Computed values

MACE-MPA-0 (machine-learned potential) gives neutral v_Zn (site 3 of 4) in ordered Cd₀.₅Zn₀.₅O in Cm (32-atom cell, from the pure elements) a defect formation enthalpy ΔHf of 4.5 eV.